DFT results

| Formula | Space group | Theory | Result |
|---|---|---|---|
| ZrTiCN | R3m | r2SCAN | average partial charge on zirconium by Bader partitioning 2.01 e; average partial charge on titanium by Bader partitioning 1.84 e; average partial charge on carbon by Bader partitioning -2.02 e; average partial charge on nitrogen by Bader partitioning -1.83 e |
| La₃AlSe₂ | Immm, no. 71 | r2SCAN+rVV10 | ρλ along the worst axis 53.1 ×10⁻¹⁶ Ω m² |
| TaAsO₄ | Pnna, no. 52 | r2SCAN | m_h* (∥ a) 2.0 m₀; hole effective mass along the c axis 4.9 m₀; hole effective mass along the b axis 13 m₀ |
| KMgP | P4/nmm | r2SCAN | compression modulus 33 GPa |